isolated neutral B–Y diatomic system, for the lowest-energy unrestricted determinant found | scalar-relativistic r2SCAN | ⟨S^2⟩ at 0.4 Å separation: 0.00 | ⟨S^2⟩ at 0.45 Å separation: 0.00 | ⟨S^2⟩ at 0.5 Å separation: 0.00 | ⟨S^2⟩ at 0.6 Å separation: 0.00 | ⟨S^2⟩ at 0.7 Å separation: 0.00 | ⟨S^2⟩ at 0.8 Å separation: 0.00
amorphous mixed oxide of indium, gallium and zinc in the atomic proportions 5:1:6, Zn atom (neighbours O at 1.96, 1.99, 2.08 and 2.17 Å; H at 1.68 Å; nearest metal In at 2.96 Å; 1.68 Å from the defect) at interstitial H (charge 0; as H on metal; nearest metals Zn at 1.7 Å, Zn at 2.0 Å, Zn at 2.5 Å, In at 2.6 Å and Zn at 3.0 Å) | DFT-r2SCAN (remark: a learned potential made the glass; the structure isn't a minimum in HSE06; the isotropic part lacks core polarization; this form is never the stable one in HSE06) | contact hyperfine coupling to the Zn-67 nucleus: -39.1 MHz | principal ⁶⁷Zn hyperfine coupling constant of smallest magnitude: -20.4 MHz | intermediate-magnitude ⁶⁷Zn A-tensor principal component: -44.8 MHz | ⁶⁷Zn hyperfine tensor eigenvalue of greatest magnitude: -52.1 MHz
Al(CH3)F on the Al-terminated (100) surface of RuAl | RPBE//rev-vdW-DF2 (remark: the same calculation in rev-vdW-DF2 missed its lab check) | formation energy taking Al(s), CH4(g), HF(g) and H2(g) as the reference states: -1.08 eV
methylated amorphous SiO2 with 2.8 Si-CH3/nm² and 1.4 OH/nm² (model of SiOCH), pyridine adsorbed, slab cell with a surface area of 1.45 nm² | r2SCAN+rVV10 (remark: one patch of a glass that a learned potential made; the slab may have a lower form) | nearest-neighbor distance from the molecule's N to surface H: 1.63 angstrom | net QTAIM (Bader) charge of the adsorbed species: 0.08 e